First-principles data

With r2SCAN+rVV10//rev-vdW-DF2, we obtain for the reaction Mo(CH2CHCH2)Cp(CO)2* → MoCp(CO)2* + CH2CHCH2* on Mo(110) (remark: this method puts whole depositions too far uphill) a reaction energy with each species adsorbed separately of -1.46 eV.
With optB88-vdW//rev-vdW-DF2, we obtain for the splitting of SiF3CH3* into CH3* and SiF3* on the Mo3Si(110) surface with silicon as the outermost layer (remark: not checked against measurements) a reaction energy with each species adsorbed separately of -0.22 eV.
Calculations on the dissociation of adsorbed CH3CH2C(O)CHCCHCH into adsorbed CH3CH2C(O)CHCCHC and H on Ir(211) with r2SCAN+rVV10//rev-vdW-DF2 (remark: not checked against measurements) yield a reaction energy with each species adsorbed separately of -0.41 eV.
Calculations on the reaction Si2H5* + H* → SiH2* + SiH4(g) (elimination from an adsorbed fragment; the group's SiH3 leaves with the other site's H, and its Si atom bonds to that site) at the two atoms of one dimer (Ge-Si2H5 and Ge-H) on H-terminated Si(001)-(2×1) except at the reaction site (2.36 nm² surface cell) with r2SCAN+rVV10 (remark: not checked against measurements) yield an overall reaction energy, products separated of 1.18 eV, an energy change of reaction up to the adsorbed products of 0.96 eV and an energy required to desorb the gaseous product of 0.22 eV.
Calculations on the elementary step CH3CH(CH3)O* + N2H4* → CH3CH(CH3)OH* + NH2NH* on N/Ti-terminated TiN(100) with rev-vdW-DF2 (remark: not checked against measurements) yield a reaction energy with each species adsorbed separately of 0.61 eV.
With rev-vdW-DF2//r2SCAN+rVV10, we obtain for the etch step XeF2(g) → 2 F (each on 1 Ti) + Xe (on 1 Ti) (XeF2 breaking its Xe-F bond) on bare C54-TiSi2(001) (1.57 nm² surface cell) (remark: not checked against measurements; its electronic state is in doubt; the surface is metastable, as it has a lower form) a ΔE_rxn (separated reactants → product) of -8.00 eV.
With r2SCAN+rVV10//rev-vdW-DF2, we obtain for the reaction CH3NCH* → CH3NC* + H* on Ru/Si-terminated CsCl-type RuSi(110) (remark: not checked against measurements) a reaction energy with each species adsorbed separately of 0.11 eV.
Calculations on the reaction H(g) + SiH3* → SiH2* + H2(g) (abstraction by a radical) at a surface C atom at a step's edge on stepped 4H-SiC(0001) surface with bilayer steps, H-terminated except at the reaction site (neighbouring C site occupied by H, cell area 2.62 nm²) with r2SCAN+rVV10 (remark: not checked against measurements) yield a reaction energy from separated reactants to separated products of -0.78 eV, a reaction energy ΔE, separated reactants → adsorbed products (before desorption) of -0.80 eV and an energy required to desorb the gaseous product of 0.02 eV.
With ωB97M-V//r2SCAN+rVV10, we obtain for the reaction [C5H7O2]* + HfCl4 → Cl* + [C5H7O2]HfCl3* at a full inhibitor layer of acetylacetone (enol) (bound by Hacac + OH* → C5H7O2* + H2O; 2.0 per nm²) on a-TiO2 with an OH site density of 4.1 sites/nm² (1.46 nm² supercell) (remark: not checked against measurements; one patch of a glass that a learned potential made) a ΔE_rxn (separated reactants → adsorbed products) of -1.25 eV.
Calculations on the reaction Si-CH3 + H2O → Si-OH + CH4 of one molecule with one Si-CH3 bond in Si30C10O55H30 supercell representing OSG (SiCOH) with 1 terminal methyl per 3 Si (3 typical bonds, averaged) with rev-vdW-DF2 on r2SCAN+rVV10 geometries (remark: the same calculation in r2SCAN+rVV10 missed its lab check on reaction energies; the glass is a bond-switching model) yield a net reaction energy (zero at infinitely separated molecule and glass, byproduct evolved as free gas, exothermic negative) of -1.03 eV.
With optB88-vdW//rev-vdW-DF2, we obtain for H atom transfer from adsorbed CHCHCHCHC to the Al-terminated θ-CuAl2(001) surface, leaving CHCCHCHC* (remark: not checked against measurements) a reaction energy with each species adsorbed separately of -0.16 eV.
With PBE0-D3(BJ) on r2SCAN+rVV10 geometries, we obtain for the reaction Si-O + HBr → Si-Br + H-O of one molecule with one Si-O bond in amorphous organosilicate dielectric (SiCOH) averaging 0.67 methyl groups per silicon atom (simulated as Si27C18O45H54) (3 typical bonds, averaged) (remark: the same calculation in r2SCAN+rVV10 missed its lab check on reaction energies; the glass is a bond-switching model) a reaction energy relative to the gas-phase molecule and the pristine glass (negative = exothermic) of 0.49 eV.
Calculations on the reaction Co(Me-amd)* → Co(CH3NC(CH2)NCH3)* + H* on Si-terminated CoSi2(111) (Me-amd: N,N'-dimethylacetamidinate) with optB88-vdW//rev-vdW-DF2 (remark: this method puts whole depositions too far uphill) yield a reaction energy with each species adsorbed separately of 0.94 eV.
Calculations on the reaction O-[C3H9Si]* + HfCl4 → O-HfCl3* + [C3H9Si]Cl at a full inhibitor layer of (dimethylamino)trimethylsilane (bound by SiMe3(NMe2) + H* → SiC3H9* + C2H7N; 2.7 per nm²) on OH-terminated a-WO3 (4.1 OH/nm²) as a model for tungsten native oxide (1.46 nm² supercell) with ωB97M-V//r2SCAN+rVV10 (remark: not checked against measurements; one patch of a glass that a learned potential made) yield a ΔE_rxn (separated reactants → adsorbed products) of 0.47 eV and a reaction energy from the separated reactants to the separated products of 0.02 eV.
Calculations on the reaction NH2* + EtOH → OEt* + NH3 (EtOH = ethanol) on AlN(0001) with 0.75 ML NH2 + 0.25 ML NH3 on the surface Al atoms (1.00 nm² supercell) with HSE06-D3(BJ)//r2SCAN+rVV10 (remark: not checked against measurements; the polar slab has an unscreened field) yield a reaction energy from the separated reactants to the separated products of -0.53 eV.
With RPBE//r2SCAN+rVV10, we obtain for the ligand transfer F* + TiCl4 → Cl* + TiFCl3, which hands Cl to a top Al atom (originally bonded to 3 O and 3 F) on fluorinated α-Al2O3 (0001) surface with an F coverage of 15.3 nm⁻² (1.37 nm² surface cell) (remark: not checked against measurements; a surface atom is also pulled from its site; the product has a lower form) a reaction energy from the separated reactants to the separated products of 1.97 eV and an E_des(product) of -0.27 eV.
With rev-vdW-DF2, we obtain for the dissociation of adsorbed CHOH into adsorbed COH and H on Ru(10-11) (remark: not checked against measurements) a reaction energy with each species adsorbed separately of -1.10 eV.
Calculations on the reaction [C4H9S]* + Hf(NMe2)4 → NMe2* + [C4H9S]Hf(NMe2)3 (Hf(NMe2)4 = tetrakis(dimethylamido)hafnium) at a full inhibitor layer of butanethiol (bound by BuSH + OH* → C4H9S* + H2O; 3.1 per nm²) on a-Ta2O5 with an OH site density of 4.7 sites/nm² (1.27 nm² supercell) with ωB97M-V//r2SCAN+rVV10 (remark: not checked against measurements; one patch of a glass that a learned potential made; the slab has a lower form) yield a reaction energy from the separated reactants to the separated products of -0.07 eV.
Calculations on CCC* dissociation into C2* and C* on the Al/Ni-terminated NiAl(110) surface with optB88-vdW//rev-vdW-DF2 (remark: not checked against measurements) yield a reaction energy with each species adsorbed separately of -0.40 eV.
With rev-vdW-DF2//r2SCAN+rVV10, we obtain for the etch step *AlH + *H → AlH2(g) (the Al is an adatom, and takes H from the terrace) on Al(111) + 0.9 H nm⁻² (terrace) (1.10 nm² surface cell) (remark: not checked against measurements; the initial surface has a lower form; the open-shell product is less sure) an energy of reaction with the products at infinite separation of 1.79 eV.
With RPBE//rev-vdW-DF2, we obtain for Si2H6* → SiH3SiH2* + H* on Ni/Si-terminated NiSi(111) (remark: not checked against measurements) a reaction energy with each species adsorbed separately of -1.41 eV.
With RPBE//rev-vdW-DF2, we obtain for SiHCH3(ads) → SiCH3(ads) + H(ads) on TiSi(210) (Si termination, b < c < a setting) (remark: not checked against measurements) a reaction energy with each species adsorbed separately of 0.61 eV.
With rev-vdW-DF2//r2SCAN+rVV10, we obtain for the reaction O-H* + (O)2GaEt* → (O)3Ga* + C2H6 (later ligand exchange; following O-H* + GaEt3 → O-GaEt2* + C2H6 and then O-H* + O-GaEt2* → (O)2GaEt* + C2H6; the grafted Ga is bonded to two O and two OH of the surface) on hydroxylated β-Ga2O3(010) with 5.8 terminal and 5.8 bridging OH/nm² (1.37 nm² surface cell) (remark: not checked against measurements) an overall reaction energy, products separated of 0.54 eV, an energy change of reaction up to the adsorbed products of 0.23 eV and an energy required to desorb the gaseous product of 0.31 eV.
With RPBE//rev-vdW-DF2, we obtain for the reaction SiCl3CH2CHCH2* → SiCl2CH2CHCH2* + Cl* on Si-terminated IrSi(011) (axes b < a < c) (remark: not checked against measurements) a reaction energy with each species adsorbed separately of -1.25 eV.